According to r2SCAN meta-GGA, orthorhombic InLuO₃ in Ibca has a net magnetization of 0.00 Bohr magnetons per atom. At the r2SCAN meta-GGA level, triclinic BBaBiS₄ in P1̄ shows a net magnetization of 0.00 Bohr magnetons per atom. At the r2SCAN+rVV10 level, monoclinic ordered SrSe₀.₂₅S₀.₇₅ in C2/m shows a net magnetization of 0.00 Bohr magnetons per atom. According to r2SCAN meta-GGA, orthorhombic Ca₂HfO₄ in Pbca has a net magnetization of 0.00 Bohr magnetons per atom. According to r2SCAN meta-GGA, tetragonal AgBi₂Y in P4/nmm has a net magnetization of 0.00 Bohr magnetons per atom. According to r2SCAN meta-GGA, orthorhombic B₆Co₂NiY₂ in Cmmm has a net magnetization of 0.00 Bohr magnetons per atom. At the r2SCAN+rVV10 level, CsTh3Te6 in P-31m shows a net magnetization of 0.00 Bohr magnetons per atom. At the r2SCAN meta-GGA level, trigonal Hf₂Pt₃Zn in P3̄m1 shows a net magnetization of 0.00 Bohr magnetons per atom. According to r2SCAN meta-GGA, trigonal Ni₂P₂YZr in P3̄m1 has a net magnetization of 0.00 Bohr magnetons per atom. At the r2SCAN meta-GGA level, Ta6IrAu in Pm-3 shows a net magnetization of 0.00 Bohr magnetons per atom. According to r2SCAN meta-GGA, orthorhombic AlLiO₄Ti in Imma has a net magnetization of 0.00 Bohr magnetons per atom. According to HSE06 hybrid DFT, trigonal GeSb₄Se₄ in P3̄m1 has a net magnetization of 0.00 Bohr magnetons per atom. According to r2SCAN meta-GGA, orthorhombic Ga₃GeY₂ in Pmm2 has a net magnetization of 0.00 Bohr magnetons per atom. According to r2SCAN+U, Rb3CuO2 in P21/c has a net magnetization of 0.00 Bohr magnetons per atom. According to r2SCAN meta-GGA, rhombohedral BiSSbTe₂ in R3m has a net magnetization of 0.00 Bohr magnetons per atom. At the r2SCAN+U level, monoclinic B₂O₄V in C2/c shows a net magnetization of 0.00 Bohr magnetons per atom. At the r2SCAN+rVV10 level, CuZn2AlTe4 in I-42m shows a net magnetization of 0.00 Bohr magnetons per atom. At the r2SCAN+U level, cubic MgMo₂O₄ in Fd3̄m shows a net magnetization of 0.00 Bohr magnetons per atom. According to r2SCAN+rVV10, rhombohedral ordered HgSe₀.₈S₀.₂ in R3m has a net magnetization of 0.00 Bohr magnetons per atom. At the r2SCAN+U level, Y2MoO6 in C2/c shows a net magnetization of 0.00 Bohr magnetons per atom. At the r2SCAN+rVV10 level, orthorhombic O₆Pt₃Sr in Cmmm shows a net magnetization of 0.00 Bohr magnetons per atom. At the rev-vdW-DF2 level, monoclinic Cu₂Te₃Ti in C2/m shows a net magnetization of 0.00 Bohr magnetons per atom. According to r2SCAN meta-GGA, Ti5NbMn4 in P4/mmm (remark: the magnetic order is undecided) has a net magnetization of 0.00 Bohr magnetons per atom. At the r2SCAN+rVV10 level, 1T-NbTe2 in P-3m1 (remark: the magnetic order is undecided) shows a net magnetization of 0.00 Bohr magnetons per atom. At the r2SCAN meta-GGA level, tetragonal AgCuHgS₄Si in I4̄ shows a net magnetization of 0.00 Bohr magnetons per atom. According to r2SCAN meta-GGA, rhombohedral KSc₃Se₄ in R3̄m has a net magnetization of 0.00 Bohr magnetons per atom. At the r2SCAN+rVV10 level, tetragonal AuInSe₂ in I4̄2m shows a net magnetization of 0.00 Bohr magnetons per atom. At the r2SCANh level, defect chalcopyrite mercury selenogallate in I4̄ shows a net magnetization of 0.00 Bohr magnetons per atom. At the r2SCAN+U level, triclinic Cs₂Fe₂Mo₆O₂₄Zr in P1̄ shows a net magnetization of 0.00 Bohr magnetons per atom. According to r2SCAN meta-GGA, orthorhombic O₄SnTi in Cmmm has a net magnetization of 0.00 Bohr magnetons per atom. According to r2SCAN meta-GGA, tetragonal La₂Ni₃Si₄Zn in P4̄m2 has a net magnetization of 0.00 Bohr magnetons per atom. At the r2SCAN meta-GGA level, Ca2BN in P21/c shows a net magnetization of 0.00 Bohr magnetons per atom.